Computed values

crystal & case & functional & remark & relative energy (wurtzite film = 0) [meV per formula unit] \\
\hline
AlN, layered hexagonal, buckling suppressed by constraint, Zr dopant on 6.25% and compensating V$_{cation}$ on 2.08% of cation sites & clamped to the wurtzite phase's (0001) plane at -3% biaxial strain, one quasi-random Al44Zr3N48 cell & HSE06 on r2SCAN+rVV10 geometries & not checked against measurements & 543.0 \\
layered hexagonal GaN co-doped with 8.33 cat% Zn and 8.33 cat% Zr, held flat & clamped to the wurtzite phase's (0001) plane at -2% biaxial strain, one quasi-random Ga40Zn4Zr4N48 cell & r2SCAN+rVV10 & not checked against measurements & 551.0 \\
layered hexagonal GaN co-doped with 8.33 cat% Ca and 8.33 cat% Zr, held flat & clamped to the wurtzite phase's (0001) plane at 0% biaxial strain, one quasi-random Ga40Ca4Zr4N48 cell & LDA & not checked against measurements & 427.2 \\
layered hexagonal AlN co-doped with 16.7 cat% Mg and 16.7 cat% Si, held flat & clamped to the wurtzite phase's (0001) plane at -1% biaxial strain, one quasi-random Al32Mg8Si8N48 cell & r2SCAN & not checked against measurements & 507.6 \\